First-principles data

| formula | space group | case | theory | result |
|---|---|---|---|---|
| rhombohedral TiBiScRuO6 | R3 | - | PBEsol | volume 12.0 Å³/atom |
| CaMn2PAs | P3m1 | (11-20) surface, 3.7 Å film | MACE-MPA-0 (machine-learned potential) | surface energy 1.01 J/m2 |